Calculated properties

formula & space group & theory & remark & ΔE$_{mix}$ vs. P$\bar{6}$2m Ti$_3$Cu$_2$In$_3$ and P$\bar{6}$2m Ti$_3$Cu$_2$Pb$_3$ [meV atom⁻¹] \\
\hline
Ti6Cu4In5Pb & Amm2 & r2SCAN+rVV10 & doubtful: the cell and its end members may not have kept one structure & -6.418 \\
Ti6Cu4In3Pb3 & Amm2 & r2SCAN+rVV10 & doubtful: the cell and its end members may not have kept one structure & -6.058 \\